First-principles data

cubic indium fluoride (Pm3̄m) | r2SCAN shifted to the HSE06 gap | long-wavelength limit of the optical refractive index n_∞: 1.39 | ε_∞: 1.94 | index of refraction at 589 nm: 1.40 | Abbe coefficient: 76 | direct-transition absorption onset at α = 1 × 10⁴ cm⁻¹: 6.98 eV | computed offset of the absorption onset above the band gap: 0.83 eV; vs experimental value: InF3 (R-3c): refractive index 1.453 (at 589 nm)
C5H8N2O4S (P21/c) | r2SCAN+rVV10 shifted to the HSE06 gap | long-wavelength limit of the optical refractive index n_∞: 1.71 | ε_∞: 2.92 | index of refraction at 589 nm: 1.75 | Δn (long-wavelength limit): 0.355 | Δn(589 nm): 0.408 | Abbe coefficient: 25